Simulation summary

4H-SiC(0001), with one OH on each top Si atom, ordered monolayer of the silanetriol C4H12O3Si (O-H* + R-Si(OH)3 → O-Si(OH)2R* + H2O, R = butyl) by r²SCAN+rVV10 on rev-vdW-DF2 geometries (remark: this kind of calculation missed its lab check; on the hexagonally stacked one of this polytype's two terraces; the silanes aren't cross-linked) => packing density with the lowest energy per molecule (out of 3.49, 4.07 and 4.88) 3.49 molecules/nm²
hydroxylated wurtzite ZnO(0001), with 5.6 bridging OH per nm², ordered monolayer of the aminosilane C22H49NSi (O-H* + R-SiMe2(NMe2) → O-SiMe2R* + HNMe2, R = octadecyl) by optB88-vdW on rev-vdW-DF2 geometries (remark: this kind of calculation missed its lab check; the polar slab has an unscreened field) => packing density with the lowest energy per molecule (out of 2.22 and 2.77) 2.77 molecules/nm²
pristine Al(111), ordered monolayer of the phosphonic acid C6H6F9O3P (R-PO(OH)2 → RPO3H* + ½ H2, R = 1H,1H,2H,2H-perfluorohexyl) by r²SCAN+rVV10 on rev-vdW-DF2 geometries (remark: this kind of calculation missed its lab check) => packing density with the lowest energy per molecule (out of 2.42, 2.9 and 3.63) 3.63 molecules/nm²
bare monoclinic WO3(001), ordered monolayer of the phosphonic acid C6H2F5O3P (R-PO(OH)2 → RPO3H* + H*, R = pentafluorophenyl, H* on a surface anion) by optB88-vdW on rev-vdW-DF2 geometries (remark: this kind of calculation missed its lab check; at one density or more, protons moved, so the layer isn't quite the equation's product) => packing density with the lowest energy per molecule (out of 1.84 and 3.69) 3.69 molecules/nm²
bare (110)-oriented RuAl surface, ordered monolayer of the sulfonic acid C6H6O3S (R-SO3H → RSO3* + ½ H2, R = phenyl) by rev-vdW-DF2 (remark: this kind of calculation missed its lab check; r2SCAN+rVV10's magnetism here may be an artefact; at one density or more, a ring has leant over, and binds through its carbons) => packing density with the lowest energy per molecule (out of 3.19 and 3.99) 3.19 molecules/nm²
bare (110)-oriented NiAl surface, ordered monolayer of the amine C10H6F17N (R-NH2 → RNH2*, R = 1H,1H,2H,2H-perfluorodecyl) by BEEF-vdW on rev-vdW-DF2 geometries (remark: this kind of calculation missed its lab check) => packing density with the lowest energy per molecule (out of 2.47, 2.89 and 3.46) 2.47 molecules/nm²
bare (100)-oriented TiC surface, ordered monolayer of the phosphonic acid C12H27O3P (R-PO(OH)2 → RPO3H* + ½ H2, R = dodecyl) by optB88-vdW on rev-vdW-DF2 geometries (remark: this kind of calculation missed its lab check) => packing density with the lowest energy per molecule (out of 3.06, 3.57 and 4.29) 3.57 molecules/nm²
clean (001) surface of monoclinic ZrO$_2$, ordered monolayer of the phosphonic acid C12H27O3P (R-PO(OH)2 → RPO3H* + H*, R = dodecyl, H* on a surface anion) by optB88-vdW on rev-vdW-DF2 geometries (remark: this kind of calculation missed its lab check; at one density or more, includes a rearrangement of the surface; at one density or more, protons moved, so the layer isn't quite the equation's product) => packing density with the lowest energy per molecule (out of 2.48 and 3.73) 2.48 molecules/nm²
bare (10$\bar{1}$0)-oriented GaN surface, ordered monolayer of the alcohol C10H5F17O (R-OH → RO* + H*, R = 1H,1H,2H,2H-perfluorodecyl, H* on a surface anion) by rev-vdW-DF2 (remark: this kind of calculation missed its lab check) => packing density with the lowest energy per molecule (out of 2.03, 2.43 and 3.04) 2.03 molecules/nm²
α-quartz SiO$_2$(0001) with a surface concentration of geminal silanols of 9.7 × 10¹⁴ cm⁻², ordered monolayer of the silanetriol C7H10O3Si (O-H* + R-Si(OH)3 → O-Si(OH)2R* + H2O, R = benzyl) by BEEF-vdW on rev-vdW-DF2 geometries (remark: this kind of calculation missed its lab check; the silanes aren't cross-linked; at one density or more, includes a rearrangement of the surface) => packing density with the lowest energy per molecule (out of 3.25 and 4.87) 3.25 molecules/nm²
pristine Pt(111), ordered monolayer of the sulfonic acid C4H10O3S (R-SO3H → RSO3* + ½ H2, R = butyl) by r²SCAN+rVV10 on rev-vdW-DF2 geometries (remark: this kind of calculation missed its lab check; at one density or more, includes a rearrangement of the surface) => packing density with the lowest energy per molecule (out of 3.75, 4.28 and 5) 4.28 molecules/nm²
bare (10$\bar{1}$0)-oriented AlN surface, ordered monolayer of the phosphonic acid C11H25O3P (R-PO(OH)2 → RPO3H* + H*, R = undecyl, H* on a surface anion) by rev-vdW-DF2 (remark: this kind of calculation missed its lab check; at one density or more, protons moved, so the layer isn't quite the equation's product; at one density or more, the molecules pull a cation off the surface, and may etch it) => packing density with the lowest energy per molecule (out of 2.59, 3.24 and 4.32) 3.24 molecules/nm²
bare Au(111), ordered monolayer of the carboxylic acid C8H8O2 (R-COOH → RCOO* + ½ H2, R = benzyl) by BEEF-vdW on rev-vdW-DF2 geometries (remark: this kind of calculation missed its lab check; without the herringbone reconstruction) => packing density with the lowest energy per molecule (out of 3.43, 3.92 and 4.58) 3.43 molecules/nm²
hydroxylated monoclinic HfO$_2$ ($\bar{1}$11) carrying terminal OH at 2.3 nm⁻² and bridging OH at 2.3 nm⁻², ordered monolayer of the silanetriol C12H28O3Si (O-H* + R-Si(OH)3 → O-Si(OH)2R* + H2O, R = dodecyl) by BEEF-vdW on rev-vdW-DF2 geometries (remark: this kind of calculation missed its lab check; the silanes aren't cross-linked; at one density or more, protons moved, so the layer isn't quite the equation's product; at one density or more, includes a rearrangement of the surface) => packing density with the lowest energy per molecule (out of 2.29 and 4.58) 2.29 molecules/nm²
pristine Cu(110), ordered monolayer of the phosphonic acid C10H6F17O3P (R-PO(OH)2 → RPO3H* + ½ H2, R = 1H,1H,2H,2H-perfluorodecyl) by BEEF-vdW on rev-vdW-DF2 geometries (remark: this kind of calculation missed its lab check) => packing density with the lowest energy per molecule (out of 2.79, 3.19 and 3.72) 3.72 molecules/nm²
bare rutile SnO$_2$(110), ordered monolayer of the phosphonic acid C8H19O3P (R-PO(OH)2 → RPO3H* + H*, R = octyl, H* on a surface anion) by rev-vdW-DF2 (remark: this kind of calculation missed its lab check; sensitive to the slab's thickness; at one density or more, not every molecule is bonded to the surface; at one density or more, a proton has passed between the heads, so the equation gives their average form; at one density or more, protons moved, so the layer isn't quite the equation's product) => packing density with the lowest energy per molecule (out of 2.33, 3.11 and 4.66) 2.33 molecules/nm²
pristine Nb(110), ordered monolayer of the phosphonic acid C18H39O3P (R-PO(OH)2 → RPO3H* + ½ H2, R = octadecyl) by r²SCAN+rVV10 on rev-vdW-DF2 geometries (remark: this kind of calculation missed its lab check) => packing density with the lowest energy per molecule (out of 3.72, 4.34 and 5.21) 3.72 molecules/nm²
pristine Ru(10$\bar{1}$0), ordered monolayer of the thiol C4H10S (R-SH → RS* + ½ H2, R = butyl) by optB88-vdW on rev-vdW-DF2 geometries (remark: this kind of calculation missed its lab check) => packing density with the lowest energy per molecule (out of 3.49 and 4.36) 4.36 molecules/nm²
pristine Rh(111), ordered monolayer of the alkyne C12H5F17 (R-C≡CH → RCC* + ½ H2, R = 1H,1H,2H,2H-perfluorodecyl) by r²SCAN+rVV10 on rev-vdW-DF2 geometries (remark: this kind of calculation missed its lab check) => packing density with the lowest energy per molecule (out of 2.3, 2.68 and 3.22) 2.68 molecules/nm²
pristine Ni(111), ordered monolayer of the thiol C11H24OS (R-SH → RS* + ½ H2, R = 11-hydroxyundecyl) by r²SCAN+rVV10 on rev-vdW-DF2 geometries (remark: this kind of calculation missed its lab check) => packing density with the lowest energy per molecule (out of 3.85, 4.81 and 5.5) 3.85 molecules/nm²
bare tetragonal SrTiO3(001), SrO-ended, ordered monolayer of C6H6O (R-OH → RO* + H*, R = phenyl, H* on a surface anion) by BEEF-vdW on rev-vdW-DF2 geometries (remark: this kind of calculation missed its lab check) => packing density with the lowest energy per molecule (out of 2.2, 3.3 and 4.95) 2.20 molecules/nm²
bare Ta(110), ordered monolayer of the phosphonic acid C6H2F5O3P (R-PO(OH)2 → RPO3H* + ½ H2, R = pentafluorophenyl) by optB88-vdW on rev-vdW-DF2 geometries (remark: this kind of calculation missed its lab check) => packing density with the lowest energy per molecule (out of 3.26, 3.72 and 4.35) 3.26 molecules/nm²
bare (100)-oriented TiN surface, ordered monolayer of the phosphonic acid C11H23O3P (R-PO(OH)2 → RPO3H* + ½ H2, R = undec-10-enyl) by rev-vdW-DF2 (remark: this kind of calculation missed its lab check) => packing density with the lowest energy per molecule (out of 3.2, 3.74 and 4.48) 3.74 molecules/nm²
Ta-terminated (0001) face of θ-TaN, ordered monolayer of the amine C6H7N (R-NH2 → RNH2*, R = phenyl) by rev-vdW-DF2 (remark: this kind of calculation missed its lab check; at one density or more, a ring has leant over, and binds through its carbons) => packing density with the lowest energy per molecule (out of 3.36, 3.84 and 4.48) 3.36 molecules/nm²